We ran r2SCAN+rVV10 on TiBr4 adsorbed on a full inhibitor layer of butanethiol (bound by BuSH → C4H9S* + ½ H2; 5.7 per nm²) on clean (0001) surface of ruthenium (1.57 nm² supercell) and found that its closest approach of the molecule's Br to any inhibitor H atom is 2.94 Å, its height of the precursor Ti atom above the topmost heavy atom of the undisturbed layer is 3.0 Å and its net QTAIM (Bader) charge of the adsorbed species is -0.37 e.